{"formula": "Na2Se2O7", "sg": "Pnma", "xc": "GW (G0W0 from r²SCAN)", "calculated Eg [eV]": 7.5}
{"formula": "ZrNbSi2", "sg": "Pbam", "xc": "DFT (r2SCAN)", "calculated Eg [eV]": 0.0}
{"formula": "Ta₄N", "sg": "#166", "xc": "DFT (r2SCAN)", "calculated Eg [eV]": 0.0}
{"formula": "dicalcium silicide", "sg": "#129", "experiment": "Ca2Si (Pnma): band gap = 0.9 eV (298 K)", "xc": "hybrid DFT (HSE06)", "calculated Eg [eV]": 0.5}